Simulation summary

HSE06 on r²SCAN geometries predicts that an In atom (bonded to 4 O; 2.71 Å from the defect) at interstitial H (charge -1; as a hydroxyl; nearest metals Zn at 2.5 Å, In at 2.7 Å, In at 2.7 Å, Ga at 2.9 Å and Ga at 3.6 Å) in amorphous InGaZnO$_4$ with a low mass density of 4.75 g cm⁻³ (remark: such values missed their lab check, which had only other elements; a learned potential made the glass; it may ionize in a larger cell; metals trap two of the electrons, and in HSE06 such forms are almost never as stable as charge +1) has a quadrupole coupling C_Q of ¹¹⁵In of -282 MHz.

r²SCAN+rVV10 gives the band of the O-H stretch of OH bonded to Si (2 modes per cell) at the reacting site before the step O-H* + SiH3(NiPr2) → O-SiH3* + HNiPr2 on α-cristobalite SiO2(101) with 4.9 single silanols per nm² (1.6 nm² cell) a mean length of the stretching bonds of 0.964 Å and a Cartesian force constant between the bond's two atoms (along the bond) of 48.9 eV/Å².

HSE06 predicts that a missing Si atom in β-silicon nitride (P6$_3$/m, hexagonal) (charge 0, spin 1, about Cs symmetry, nucleus: N with 3 Si at 1.73 to 1.74 Å, 2.73 Å from the atom with the most spin, mean of 2 alike) has a principal ¹⁴N hyperfine value (smallest in size) of 0.62 MHz, a principal ¹⁴N hyperfine value (middle in size) of 0.68 MHz, a principal ¹⁴N hyperfine value (largest in size) of 3.86 MHz and a core-polarization part of the isotropic ¹⁴N hyperfine coupling of -0.99 MHz.

harmonic transition-state theory on RPBE//rev-vdW-DF2 gives cyclo[C(CH$_2$CH$_3$)CH(O)CHCHCHCH]* + O* → cyclo[C(CH$_2$CH$_2$)CH(O)CHCHCHCH]* + OH* on Ru(10$\bar{1}$1) a log10 of the forward rate constant in s⁻¹ (200 °C, per site at unit coverages) of -5.2, a log10 of the forward rate constant in s⁻¹ (300 °C, per site at unit coverages) of -2.2, a log10 of the forward rate constant in s⁻¹ (400 °C, per site at unit coverages) of -0.1 and a log10 of the backward rate constant in s⁻¹ (300 °C, per site at unit coverages) of 3.8.

rev-vdW-DF2 predicts that an ordered monolayer of the phosphonic acid C11H26NO3P (R-PO(OH)2 → RPO3H* + H*, R = 11-aminoundecyl, H* on a surface anion) on adsorbate-free monoclinic HfO$_2$($\bar{1}$11) surface (4.58 molecules per nm², 2 per cell) (remark: not checked against measurements; a proton has passed between the heads, so the equation gives their average form) has a reaction energy per molecule (from the uncoated surface and the gas, negative if favourable) of -3.56 eV and a reaction energy per area (from the uncoated surface and the gas, negative if favourable) of -16.3 eV/nm².